Calculated properties

When ZnSiN2 (space group R3m) is calculated with TPSS, the mean electron mass is 0.22 electron masses. When alpha-PbO (space group P4/nmm) (+0.75% biaxial strain in the (001) plane) is calculated with LDA, the mean electron mass is 0.28 electron masses.